Compound; Space group; System; Functional; Remark; Displacement of Sb from the lattice site [Å]
corundum (alumina); -; Sb_Al defect, charge state q = 0; r²SCAN; -; 0.28
beta-silicon nitride; -; Sb_Si defect, in the q = +1 charge state; r²SCAN; -; 0.09
α-Ga2O3; R-3c; Sb on Ga's site, neutral; r²SCAN; -; 0.18
zinc-blende indium phosphide; F-43m; Sb_P defect, charge state q = 0; r²SCAN; -; 0.00
zinc-blende gallium phosphide; F-43m; Sb_Ga defect, in the q = +2 charge state; r²SCAN; -; 0.00
cubic BAs; F-43m; Sb on B's site, neutral; r²SCAN; rough, as its electronic state depends on the k-points; 0.17
3C-silicon carbide; F-43m; Sb_Si defect, in the q = +1 charge state; r²SCAN; -; 0.00